Computed values

Be2CaIr4Zn2 (I4/mmm) by r2SCAN => volume per atom 14.7 Å3/atom